Computed values

NiCoGe (Pmc21, orthorhombic), (100) facet, d_slab = 9.4 Å; HSE; computed band gap 0.00 eV
Zn3PdPt2Zr3 (P31m, trigonal), Hg-on-Zn substitution, 1 in every 9 substituted; r²SCAN; energy of substitution 0.48 eV
Pd5Ag3Pt2Nb2 (Cm, monoclinic); r²SCAN; transverse acoustic velocity v_T in polycrystalline form 2.369 km/s; elastic-constant Debye temperature T_D 315.0 K
SrRu2BGe2 (P4/mmm), neutral Sr vacancy, 24-atom cell; HSE; DOS near E_F (about ±0.4 eV) 0.144 states/eV per atom
CuHfNS (R-3m); PET-OMat-S (machine-learned potential); compression modulus 140 GPa
GaPd2 (P-1, triclinic); GGA-PBEsol; DOS near E_F (about ±0.4 eV) 0.305 states/eV per atom
Ag2RhSr4, thin (110)-oriented layer, around 13 Å in thickness, indices relative to the ordered structure's axes; HSE; computed band gap 0.00 eV
ordered InTe0.25Se0.5S0.25 (Pm, monoclinic), neutral O at an interstitial site, 32-atom supercell; DD-r2SCANH+SOC; computed width of the largest electronic gap close to E_F 1.353 eV; computed HOMO-LUMO gap 1.353 eV
calcium tin oxide, thin (110)-oriented layer, ~12 Å thick, indexed on the ordered crystal's axes, outermost Ca replaced by Pb; HSE; computed band gap 3.34 eV
Zn2PdTi (F-43m, cubic), (110) facet, d_slab = 4.3 Å; r²SCAN (remark: doubtful); DOS near E_F (about ±0.2 eV) 0.838 states/eV per atom
CoPTe (Pca21, orthorhombic), (010) facet, d_slab = 5.8 Å; r²SCAN; avg. NN distance r_NN 2.302 angstrom; slab thickness between the outermost nuclei 4.372 angstrom; minimum interatomic distance 2.201 angstrom
ordered PtS0.25SeTe0.75 (Pm, monoclinic), atomically thin sheet, layer count 1; rVV10; formation energy -0.25 eV/atom
CaRuO3 (P6322); MACE-MPA-0 (machine-learned potential); elastic stiffness constant C44 43.42 GPa; ν (Hill average) 0.321; polycrystalline longitudinal sound velocity 5.969 km/s; transverse acoustic velocity v_T in polycrystalline form 3.066 km/s; elastic-constant Debye temperature T_D 429.4 K [measured: CaRuO3 (orthorhombic distorted perovskite, Pnma): Debye temperature 370 K (ceramic, calorimetric, from T^3 term, 3-10 K, thermal-relaxation calorimetry)]
Ag5La (F-43m, cubic), neutral La monovacancy, La-rich environment, 24 atoms per supercell; OFR2 (remark: doubtful: it includes the strain energy of another functional's geometry); ΔE_f 3.28 eV
Zr2HfNaO6 (Cm, monoclinic); r²SCAN (remark: doubtful: the cell and its end members may not have kept one structure); ΔH_mix relative to NaZr3O6 (Cm) and NaHf3O6 (Cm) -12.24 meV/atom
Rh3Mn2Sb (P-3m1, trigonal); MACE-MPA-0 (machine-learned potential); compression modulus 191 GPa